DFT results

rhombohedral Al₂BGa₂Sb₅ (space group R3m) | LDA | heat of formation: 0.08 eV per atom
tetragonal CuFMgTe (space group P4/nmm) | LDA | heat of formation: -1.50 eV per atom
monoclinic PbPdS₄ (space group C2/m) | LDA | heat of formation: -0.40 eV per atom
monoclinic Na₂Se₄SnZr (space group P2/m) | optB86b-vdW (remark: doubtful: it includes the strain energy of another functional's geometry) | heat of formation: -1.11 eV per atom